| formula | symmetry | system | theory | remark | result |
|---|---|---|---|---|---|
| Ge4SeS3 | P-1 | Be on Ge's site, an ordered alloy, on the 2i site with 3 S neighbours at a mean 2.44 Å | r²SCAN+rVV10 with HSE06 band edges | a lower state may be missing; a charge may not be stable | transition level (0/2-) above E_v 1.50 eV; transition level (0/2-) below E_c 0.11 eV |
| tetragonal strontium titanium oxide | - | titanium-site palladium (Pd_Ti), charge -1, spin 1/2, about C1 symmetry, nucleus: Sr with 12 O at 2.56 to 2.90 Å, 3.39 Å from the atom with the most spin | DD-PBE0 on HSE06 geometries | some of the distortion may be the host's own; the isotropic part lacks core polarization | isotropic hyperfine interaction constant A_iso for ⁸⁷Sr 0.51 MHz; ⁸⁷Sr anisotropic hyperfine coupling b (A∥ = a + 2b) -0.04 MHz |
| lithium-doped tetragonal HfO2 (space group P42/nmc) with Li on 6.25% of its cation sites and compensating vacancies on 4.69% of its O sites | - | stress-free, Hf30Li2O61 SQS supercell, one configuration | DFT (r2SCAN) | the same calculation in r2SCAN+rVV10 missed its lab check; the tetragonal cell is distorted, and is tetragonal only on average | energy relative to the polar o-phase (Pca2_1) -28.7 meV per formula unit |
| OH-terminated bixbyite Y2O3(111) with a bridging OH density of 3.1 nm⁻² | - | surface O atom (bonded to H and 3 Y; 0.3 Å below the adsorbate-free surface's top heavy atom) beside reacted SiMe3Cl (split into C3H9Si (on O) and Cl (on Y)), areal coverage of 0.52 per square nanometer | r²SCAN ΔSCF on r²SCAN+rVV10 geometries | its lab check passed, but had no case like this; other products may be lower | O 1s binding energy (referenced to the vacuum level of the adsorbate-free surface, calibrated to one measured line) 535.98 eV; oxygen 1s core-electron binding energy shift (ΔCEBE) from the same level in the substrate 3.09 eV; initial-state term of ΔE_B(O 1s) relative to the substrate line 1.82 eV; relaxation contribution to the O 1s chemical shift with respect to the substrate peak 1.27 eV |
| molybdenum (Mo) | No. 229 | ordered substitutional alloy with Zr occupying 1/16 of the Mo sites, Mo15Zr cell in Pm-3m, no net charge, uniaxial-stress tension in [100], other stress components zero | DFT-PBEsol | - | σ_true (tension, ε = 1%) 3.60 GPa; σ_true (tension, ε = 2.5%) 8.65 GPa; σ_true (tension, ε = 5%) 16.2 GPa; σ_true (tension, ε = 7.5%) 22.4 GPa; σ_true (tension, ε = 10%) 26.6 GPa; σ_true (tension, ε = 11.2%) 27.5 GPa |
| gaseous Ta(CH3)4Br | - | - | ωB97X-D3(BJ) | - | magnitude of the dipole moment 1.94 D |
| reaction Pt(acac)2(g) + 3/4 (CH3)3CNH2(g) → Pt(s) + 7/4 Hacac(g) + 3/4 CH3C(CH2)NH2(g) + 3/4 C2H4(g) + 1/2 CO(g) | - | Hacac: acetylacetone (enol), acac: acetylacetonate | r²SCAN+rVV10//rev-vdW-DF2 | this method missed its lab check, putting depositions too far uphill | ΔE_elec of reaction 0.83 eV; ΔG at 200 °C with each gas at 1 bar -1.07 eV; ΔG at 300 °C with each gas at 1 bar -1.42 eV; ΔG at 400 °C with each gas at 1 bar -1.76 eV |
| alpha-germanium | - | substitutional molybdenum atom (Mo_Ge), at the measured lattice, charge 0, spin 1, about Td symmetry, nucleus: Ge with 4 Ge at 2.45 Å, 4.03 Å from the atom with the most spin, mean of 12 alike | PBEsol on HSE06 geometries | - | local spin population from Voronoi analysis 0.015 electrons |